DFT results

With PET-OMat-S (machine-learned potential), we obtain for FeMnNi3 intermetallic in Imm2, no. 44 a volume of 11.5 Å3/atom.

Calculations on the (10-10) face of Mn5Ir intermetallic in P-62m, no. 189 (15.1 Å film) with HISS yield a computed electronic band gap of 0.00 eV.

With PBEsol, we obtain for Hg substituting for In in Sc4InAlN6 in P3m1 (1 in 4) an energy of substitution of 3.32 eV.

With HSE06, we obtain for ordered Mg3Ga0.5Al0.5 in P4/mmm, no. 123 a density of states within about 0.4 eV of the Fermi energy of 0.363 states/eV per atom.

With PBEsol, we obtain for SrMo15 intermetallic in R-3m, no. 166 (close pair) a density of states within about 0.4 eV of the Fermi energy of 0.638 states/eV per atom.

With HSE06, we obtain for the (010) face of rubidium potassium iodide (RbK2I3) in Immm, no. 71 (10.7 Å film) a computed minimum direct band gap of 4.868 eV.

Calculations on the neutral point defect H_i in Pt3Sn2 intermetallic in Cmcm, no. 63 (30-atom cell, Pt-rich) with PET-OMAD-S (machine-learned potential) yield a formation energy of 0.34 eV.

Calculations on strontium zirconium aluminum oxide (Sr3ZrAl2O9) in P-3m1, no. 164 with r2SCAN yield a density of states within about 0.4 eV of the Fermi energy of 0.545 states/eV per atom.

With EAM (force field), we obtain for TaPt in Pmma a volume of 16.7 Å3/atom.

With PBEsol+DMFT, we obtain for a (11-20)-oriented Mn4GaC2As surface in P-6m2, no. 187 (7.3 Å film) a largest persistent d-electron local moment in the paramagnet of 2.355 Bohr magnetons and a largest instantaneous d-shell magnetic moment of 2.844 Bohr magnetons.

Calculations on the (10-11) face of In8GaSn6 intermetallic in R-3, no. 148 (13.6 Å film) with LDA (remark: doubtful: it includes the strain energy of another functional's geometry) yield a surface energy γ of 0.48 J m-2.

With MACE-MPA-0 (machine-learned potential), we obtain for a neutral La interstitial in La4Cu3S4O4 in Fmm2 (30-atom cell, from the pure elements) a formation energy of -1.89 eV.

Calculations on the (11-20) face of Sc4Pt2AuAg intermetallic in R-3m, no. 166 (9.3 Å film) with HSE06 yield a workfunction of 3.57 eV.

With SOGGA, we obtain for the (110) face of calcium gold germanide (Ca3Au4Ge2) in C2/m, no. 12 (8.2 Å film) a computed electronic band gap of 0.00 eV.

Calculations on Fe substituting for Ru in BaRu4Sb12 in Im-3 (1 in 8) with PBEsol yield an energy of substitution of 0.50 eV.

Calculations on the neutral point defect V_Y (next to 3 Mg, 12 Ni and 1 Y) in MgY3Ni8 intermetallic in Cm, no. 8 (36-atom cell) with r2SCAN yield a density of states within about 0.4 eV of the Fermi energy of 0.850 states/eV per atom.

With HSE06, we obtain for Ag substituting for Na (site 1 of 2) in Na2Li2NpO5 in Cm (1 in 8) a computed occupied-unoccupied gap of 3.123 eV, a total spin moment m_s of the cell of 4 Bohr magnetons and a largest local magnetic moment (spin contribution) of 0.991 Bohr magnetons.

Calculations on the (001) face of WCr intermetallic in Imma, no. 74 (4.3 Å film) with r2SCAN yield a surface energy γ of 3.26 J m-2.

Calculations on the (100) surface of Sr5Se4Te in I4/m (19.9 Å film) with PBEsol yield a surface energy γ of 0.54 J m-2.

With HSE06, we obtain for KHCl2 in C2/m, no. 12 a volume of 31.5 Å3/atom.

Calculations on a (010)-oriented baddeleyite-type titania surface in P2_1/c, no. 14 (9.7 Å film) with PBEsol yield a surface energy γ of 2.21 J m-2. In experiments on TiO2 (rutile, P42/mnm), the mean surface energy is 2.2 J/m² (calorimetry).

Calculations on ordered TiTa0.5Nb1.5Mo5 in Pmmm, no. 47 with MACE-MPA-0 (machine-learned potential) yield a G_H of 76.12 GPa, an E_Hill of 206.8 GPa, a maximum zone-centre phonon frequency ω_max of the modelled cell of 255.8 1/cm, an energy relative to the composition-weighted average of TiTa2Mo5 and TiNb2Mo5 in their I4/mmm forms of 0.465 meV atom⁻¹, a Poisson's ratio (Hill) of 0.358 and a longitudinal sound velocity v_l (polycrystalline) of 5.996 km s⁻¹.

With HSEsol, we obtain for Hf7Zr3 in Immm a computed electronic band gap of 0.00 eV.

With HSEsol+SOC, we obtain for the (100) face of Zr2NiCu intermetallic in P2_1/m, no. 11 (9.9 Å film) (remark: doubtful: it includes the strain energy of another functional's geometry) a surface energy γ of 2.18 J m-2.

With PBEsol, we obtain for the (100) face of gold antimonide (Au8Sb) in I4/mmm, no. 139 (8.9 Å film) (remark: doubtful) a density of states within about 0.2 eV of the Fermi energy of 0.353 states/eV per atom.

Calculations on the neutral point defect S_i in CaSb2S4 in P1, no. 1 (28-atom cell) with PBEsol yield a maximum change in position of a host atom of 1.540 angstrom.

With PBEsol+DMFT, we obtain for the (11-20) face of Fe2Co2Ni intermetallic in R3m, no. 160 (3.7 Å film) a largest persistent d-electron local moment in the paramagnet of 2.726 Bohr magnetons and a largest instantaneous d-shell magnetic moment of 2.887 Bohr magnetons.

With r2SCAN, we obtain for the neutral point defect V_Sc (site 2 of 3) in yttrium scandium indium nitride (YSc3In2N6) in C2, no. 5 (36-atom cell) a total spin moment m_s of the cell of 2.999 Bohr magnetons and a largest local magnetic moment (spin contribution) of 0.456 Bohr magnetons.

Calculations on Ti2V3Al intermetallic in Amm2, no. 38 with PBEsol (remark: doubtful: the cell and its end members may not have kept one structure) yield an energy relative to the composition-weighted average of V5Al and Ti5Al in their Cmmm forms of 32.58 meV atom⁻¹.

With r2SCAN+rVV10, we obtain for a neutral Se-on-Te antisite (site 1 of 3) in W3MoSe2Te6 in P-6m2 (36-atom cell) an average outward movement of the atoms coordinating the defect site of -0.072 angstrom and a maximum change in position of a host atom of 0.073 angstrom.

With BEEF-vdW, we obtain for the (311) surface of Pt in Fm-3m (3.5 Å film) a workfunction of 5.66 eV. Experiment gives Pt (Fm-3m) a work function of 5.32 eV (Richardson plot, thermionic emission).

With HSE06, we obtain for the (11-20) face of manganese palladium sulfide (MnPdS2) in R-3m, no. 166 (7.8 Å film) (remark: doubtful: the cells may be in different spin or electronic states, so their differences needn't come from the stated change) a density of states within about 0.2 eV of the Fermi energy of 0.195 states/eV per atom, a spin polarization P close to the Fermi level of 66.34 % and a largest local magnetic moment (spin contribution) of 4.161 Bohr magnetons.